[LDA] PtSSe, sheet, biaxial strain ε_∥ = -3%: ionization potential = 5.95 eV
[PBEsol] monoclinic ordered LiCl0.75Br0.25 [C2/m] (remark: doubtful): hole mass (harmonic mean over directions) = 1.026 m_e
[revPBE] TaNbSi4 [P2]: density of states within about 0.4 eV of the Fermi level = 0.304 states/eV per atom
[PBE+U] monoclinic Ag2O8SnV3 [Cc]: lattice constant a = 6.151 Å, lattice constant b = 11.03 Å, lattice constant c = 10.23 Å, β of the conventional cell = 92.20 °
[LDA] GaSb, sheet (remark: doubtful): density of states within about 0.2 eV of the Fermi level = 0.135 states/eV per atom
[rSCAN] orthorhombic ordered Ni2Hf0.5Zr0.5Si2 [Cmmm], uniaxial strain ε = +0.5% along [010]: density of states within about 0.2 eV of the Fermi level = 0.508 states/eV per atom
[PET-OMAD-S (machine-learned potential)] WMoSi4 [Cmmm], +1.5% biaxial strain in the (100) plane: lowest optical phonon at the zone centre (negative if imaginary) = 169.4 cm⁻¹
[RPBE] rhombohedral ordered Na0.5Li0.5SbF6 [R-3m], (10-10) biaxial strain, ε = +1.6%: calculated smallest direct gap = 3.978 eV
[PBE] orthorhombic Al2CoNi2 [Imm2]: volume = 12.0 Å³ per atom
[RPBE] orthorhombic VW2 [Fmmm], +1.6% biaxial strain in (001), no Poisson relaxation: calculated band gap = 0.00 eV
[MACE-MPA-0 (machine-learned potential)] orthorhombic Ge2Nb [Pnma]: volume = 17.2 Å³ per atom
[PBE] HfTaSi2 [Cmmm]: density = 10.33 g/cm³, mean distance to the nearest neighbour = 2.638 Å, lattice constant a = 3.715 Å, lattice constant b = 4.730 Å, lattice constant c = 7.601 Å, mean distance from the Ta site to its 12 nearest neighbours = 2.876 Å
[PBE+U] hexagonal Mn2O9Sr3Zr [P63/mmc]: energy of formation = -2.92 eV per atom
[HSE06@PBE] rhombohedral Al2O6SrZr [R32]: calculated smallest direct gap = 5.545 eV
[rev-vdW-DF2] trigonal Ge2S5SbSc [P3m1] (remark: doubtful): hole mass (harmonic mean over directions) = 1.261 m_e
[PBEsol+D3(BJ)] hexagonal N2SnZn [P-6m2]: volume = 14.1 Å³ per atom